{"formula": "clean NiSi(010) slab (Miller indices referred to the Pnma cell with b shortest)", "case": "surface Ni atom (bonded to 4 Si, and to C and Mo of the adsorbate; 0.1 Å above the adsorbate-free surface's top heavy atom) beside intact adsorbed Mo(CO)6, at a coverage of 0.89/nm²", "xc": "PBEsol ΔSCF on r²SCAN+rVV10 geometries", "remark": "its lab check passed, but had no case like this; the thin slab distorts; the surface is metastable, as it has a lower form; at best metastable, as a reacted form is lower; a bond of the surface opens", "Ni 2p3/2 binding energy shift relative to the substrate peak [eV]": -0.55}